- Mg(BF4)F (C2/c, no. 15): r²SCAN density 2.67 g cm⁻³, energy relative to the most stable decomposition products 16 meV/atom, cohesive energy per atom 5.12 eV/atom
- Ba3AlO5 (I4/mcm, no. 140): r²SCAN magnetic moment per atom 0.11 μ_B/atom
- ScRh3Ga2 (151) (Cmmm, no. 65): r²SCAN surface energy per unit area 1.75 J m-2
- AcAl12 (I4/mmm), (100) surface: r²SCAN surface energy per unit area 0.94 J m-2
- Zr2V2FeCo (Amm2, no. 38): r²SCAN bulk modulus B0 126 GPa
- Cd4BeTe5 (Imm2, no. 44): r²SCAN+rVV10 density 5.72 g cm⁻³, cohesive energy per atom 2.65 eV/atom
- Hf3Rh4 (R-3): r²SCAN density 13.57 g cm⁻³, energy relative to the most stable decomposition products 10 meV/atom, cohesive energy per atom 6.81 eV/atom, DOS(EF) 0.58 per eV per atom
- Zr6Sb2N (C2/m, no. 12): GGA-PBEsol density 7.51 g cm⁻³, energy relative to the most stable decomposition products 37 meV/atom, DOS(EF) 0.56 per eV per atom